First-principles data

Calculations on the reaction Si(HCOO)4* + 4 H* (on O) → Si vacancy holding 4 H + Si(HCOO)4(g) at a top Si atom (originally bonded to 4 O) on amorphous SiO2 with 1.4 free OH per nm² (1.45 nm² cell) with HSE06-D3(BJ)//r2SCAN+rVV10 (remark: not checked against measurements; a state may be metastable; another Si also takes a fifth neighbour, which the equation doesn't show; one patch of a glass that a learned potential made; the site is in a strained three-membered ring; the surface is metastable, as it has a lower form) yield an etch product desorption energy of 1.97 eV.